DFT results

GGA-PBEsol predicts that Ge-substituted ZrO₂ (monoclinic, P21/c) with a Ge cation fraction of 6.25% (εxx = εyy = -2% referred to the polar phase's (111) plane, this phase's own lowest-energy orientation, one SQS realization, Zr₃₀Ge₂O₆₄) (remark: not checked against measurements; the monoclinic phase is strongly distorted) has a smallest pseudocubic lattice constant of 5.045 Å, a pseudocubic lattice parameter bpc, with apc ≤ bpc ≤ cpc of 5.145 Å and a longest edge of the pseudocubic cell of 5.353 Å. optB88-vdW//r2SCAN+rVV10 predicts that WCl5 adsorbed on a full inhibitor layer of (dimethylamino)trimethylsilane (bound by SiMe3(NMe2) + H* → SiC3H9* + C2H7N; 2.7 per nm²) on a-Al₂O₃ with an OH site density of 7.2 sites/nm² (1.11 nm² supercell) (remark: not checked against measurements; one patch of a glass that a learned potential made; the slab has a lower form) has an energy change on adsorption of the intact molecule (negative if bound) of -0.88 eV. HISS predicts that N-decorated O vacancy near the interface of amorphous Al₂O₃ on amorphous InGaZnO₄ (1.2 Å from interface 1 on the amorphous Al₂O₃ side) (remark: one site in one model; includes a wider rearrangement of the stack; an unsure charge correction; the same calculation in HSE06 missed its lab check) has a +4/+2 CTL referenced to the VBM of amorphous InGaZnO₄ of 1.66 eV. r2SCAN+rVV10 predicts that the reaction Si-O + NH3 → Si-NH2 + H-O of one molecule with one Si-O bond in organosilicate glass (SiCOH) with CH3/Si = 2/3 (Si₂₇C₁₈O₄₅H₅₄ model) (bond with the minimum transition-state energy among those sampled) (remark: barely checked against measurements; the glass is a bond-switching model; probably about 0.2 eV too low, to judge by coupled cluster on molecules) has an activation barrier ΔE‡ referenced to the molecule's most stable precursor state at the bond of 1.34 eV.